1. freestanding (001)-oriented HfO₂ thin film 6 cation layers thick, cut from the ferroelectric orthorhombic Pca2_1 phase, polar c axis, 1 O replaced by N on the positive surface and 1 by F on the negative surface per 26 Å² cell: one-shot HSE06 on r2SCAN+rVV10 orbitals and geometries (remark: this method missed its lab check; the k-mesh can miss a band edge) bulk-referenced ionization potential of the positively polarized surface 8.18 eV, ionisation energy from the bulk band edge (polarisation's negative face) 8.51 eV